DFT results

1. trigonal TlMgBiI6 (P312): HSE06 calculated bandgap 3.25 eV
2. SnSSe (P63mc): LDA (remark: doubtful: it relaxed to a cell whose proportions differ from the given one's by over 8%) Voigt–Reuss–Hill shear modulus 27.39 GPa, Hill-averaged Young's modulus 69.45 GPa, elastic stiffness coefficient c11 120.5 GPa, elastic stiffness coefficient c12 39.91 GPa, elastic stiffness coefficient c13 30.13 GPa, elastic stiffness coefficient c33 51.39 GPa
3. orthorhombic Mn2W3Sn (Cmmm): PBEsol+DMFT largest screened d-shell local moment in the paramagnetic phase 2.281 μ_B, maximum equal-time d-shell moment 2.888 μ_B
4. trigonal Cd2ZnS2Te (P3m1), ε_[1-100] = +0.75%, uniaxial: r²SCAN cell volume per atom 26.5 A^3/atom
5. hexagonal CsScS2 (P63/mmc): revM06 calculated smallest direct gap 4.954 eV
6. MnWC2 (P63/mmc): LDA E_f 0.00 eV atom⁻¹
7. CoPdSi2 (P21): r²SCAN cell volume per atom 12.2 A^3/atom
8. trigonal In2AlN3 (P3m1): rSCAN calculated bandgap 0.74 eV
9. orthorhombic Mo3PbO8 (Immm): GGA-PBEsol calculated bandgap 0.00 eV
10. Ti5Mo4Al (P4/mmm): EAM (force field) minimum optical phonon frequency ω_min at the Γ point (imaginary modes negative) 66.78 cm^-1
11. tetragonal Au2PdIn (I4/mmm): MS1 E_f -0.30 eV atom⁻¹
12. tetragonal Ir5Ag (P4/mmm), same cell size and shape as Ir5Cu: GGA-PBEsol D(E) averaged from about 0.2 eV below to about 0.2 eV above EF 0.854 states/eV per atom, Voigt–Reuss–Hill shear modulus 205.1 GPa, Hill-averaged Young's modulus 528.4 GPa, elastic stiffness coefficient c11 711.6 GPa, elastic stiffness coefficient c12 229.2 GPa, elastic stiffness coefficient c13 317.8 GPa
13. Ge4SeTe3 (Pm), at 6 GPa: HSE06 lattice constant a 4.083 Å, lattice constant b 8.024 Å, unit-cell edge length c 5.740 Å, mass density 6.645 g/cm^3, average nearest-neighbor distance ⟨dNN⟩ 2.686 Å, shortest center-to-vertex distance in the Ge coordination polyhedron 2.590 Å
14. Zr2NiSi2 (Immm): PBEsol+DMFT largest screened d-shell local moment in the paramagnetic phase 0.061 μ_B, maximum equal-time d-shell moment 1.014 μ_B, quasiparticle mass enhancement factor m*/mb 1.084
15. tetragonal Ca3Fe2O4Cl2 (I4/mmm): HSE06 (remark: doubtful: it includes the strain energy of another functional's geometry) E_f -2.25 eV atom⁻¹
16. hexagonal strontium nickelate (P63mc): PBEsol+DMFT largest screened d-shell local moment in the paramagnetic phase 0.016 μ_B, maximum equal-time d-shell moment 1.177 μ_B
17. SnGe3O4 (R-3m): GGA-PBEsol E_f -0.98 eV atom⁻¹
18. cubic silicon ditelluride (Pa-3), ε_[111] = +0.8%, uniaxial: optB86b-vdW D(E) averaged from about 0.4 eV below to about 0.4 eV above EF 0.597 states/eV per atom
19. trigonal Fe5Si (P-3m1), (0001) plane strained biaxially by +0.5%: PET-OMat-S (machine-learned potential) total energy per atom referenced to zero strain 0.678 meV per atom, average in-plane stress (tensile positive) 1.930 GPa
20. orthorhombic MnAu2Ga (Pmmm): HSE06 D(E) averaged from about 0.4 eV below to about 0.4 eV above EF 0.282 states/eV per atom, highest spin moment of any atom 4.386 μ_B
21. tetragonal V8Cd (I4/mmm): PET-MAD-S 1.6 (machine-learned potential) elastic stiffness coefficient c44 41.28 GPa, polycrystalline Poisson's ratio ν (Hill average) 0.362, longitudinal wave velocity of the polycrystalline aggregate 5.499 km s⁻¹, polycrystalline transverse sound velocity 2.557 km s⁻¹, Debye temperature from elastic wave velocities 353.6 K
22. cubic Mn2CoSi (F-43m), same cell size and shape as Mn2CoZn: r2SCAN+rVV10 magnetization M 2.20 μB per atom
23. rhombohedral InGa3N2As2 (R3m), pressure: 8 GPa: r²SCAN (remark: doubtful: the cell's symmetry or starting geometry may have kept it from a lower structure) relative volume variation -7.275 %
24. Cr3Pd (Pm-3n): GGA-PBEsol B0 259 GPa
25. trigonal LaScAl2O6 (P-3m1), ε_[11-20] = +0.5%, uniaxial: r²SCAN calculated bandgap 4.05 eV
26. rhombohedral Sr2PI (R-3m): mBJ (remark: doubtful) mh* (harmonic average over directions) 1.133 m0
27. rhombohedral Pb3Si3C8 (R3m): r²SCAN mass density 7.291 g/cm^3, average nearest-neighbor distance ⟨dNN⟩ 1.916 Å, lattice constant a 3.315 Å, unit-cell edge length c 57.57 Å, Pb-site bond length averaged over the 4 nearest neighbours 2.198 Å
28. CsLiTeBr4Cl2 (C2): HSE06 electron effective mass m* 1.51 m0
29. SrCaMg2Cu4 (P4/mmm), +1% uniaxial strain along [100]: GGA-PBEsol cell volume per atom 19.3 A^3/atom
30. Y5NiSe4 (I4/m): GGA-PBEsol lattice constant a 8.937 Å, unit-cell edge length c 5.709 Å, mass density 5.965 g/cm^3, average nearest-neighbor distance ⟨dNN⟩ 2.756 Å
31. trigonal VSiC2 (P3m1), ε_[11-20] = -1%, uniaxial: HSE12s calculated bandgap 0.00 eV
32. CoPtNi2Si4 (Amm2), Amm2 order with 60% unlike pairs: GGA-PBEsol (remark: doubtful: it relaxed to a cell whose proportions differ from the given one's by over 8%) cell volume per atom 11.9 A^3/atom